We ran r2SCAN+U on a neutral O vacancy in MnSiO3 (P21/c) and found that its net moment change per monovacancy (ΔM_vac) is 0.00 Bohr magnetons.